r2SCAN meta-GGA predicts that Ti_i in β-Si3N4 (net spin 2 μB at charge 0 and 1 μB at charge -1, in a metastable form at charge 0) (remark: one charge is never the lowest (negative U); such values missed their lab check) has an energy released on relaxing charge state 0 from the equilibrium geometry of charge state -1 to its own of 0.99 eV, a Huang–Rhys S of the final charge state 0 after a vertical transition at the geometry of charge state -1 of 26, an energy of the effective phonon mode at charge 0, 1D configuration coordinate for the 0/-1 transition of 32 meV, an energy released on relaxing charge state -1 from the equilibrium geometry of charge state 0 to its own of 0.80 eV, a Huang–Rhys S of the final charge state -1 after a vertical transition at the geometry of charge state 0 of 20 and an energy of the effective phonon mode at charge -1, 1D configuration coordinate for the 0/-1 transition of 32 meV.
HISS gives Hg on Ga's site in wurtzite GaN (P63mc) (net spin 1 μB at charge 0 and 0 μB at charge -1) (remark: such values missed their lab check) an energy released on relaxing charge state 0 from the equilibrium geometry of charge state -1 to its own of 0.51 eV, a Huang–Rhys S of the final charge state 0 after a vertical transition at the geometry of charge state -1 of 18, an energy of the effective phonon mode at charge 0, 1D configuration coordinate for the 0/-1 transition of 22 meV, an energy released on relaxing charge state -1 from the equilibrium geometry of charge state 0 to its own of 0.62 eV, a Huang–Rhys S of the final charge state -1 after a vertical transition at the geometry of charge state 0 of 20 and an energy of the effective phonon mode at charge -1, 1D configuration coordinate for the 0/-1 transition of 26 meV.